DFT results

According to WC, tetragonal CCoMgNi₂ [#123] (remark: doubtful: it includes the strain energy of another functional's geometry) has an energy relative to the composition-weighted average of Co₃MgC and Ni₃MgC in their Pm3̄m forms of -8.023 meV/atom.